Calculated properties

Task: estimate the PBEsol+D3 result for CsNa2H2F (space group Immm).
Answer: hole effective mass mh* harmonically averaged over directions 0.965 m₀

Q: What does r²SCAN give for the (11-20) surface of ZrAuIn (space group P63mc, #186) (11.4 Å thick film)?
A: The mean nearest-neighbour (NN) spacing is 2.760 Å, the film thickness t from the outermost nuclear positions is 9.796 Å and the shortest interatomic distance d_min is 2.690 Å.